Computed values

compound; symmetry; theory; average volume per atom [A^3/atom]
ZrTaSi2; Pmmn; PET-OMAD-S (machine-learned potential); 16.6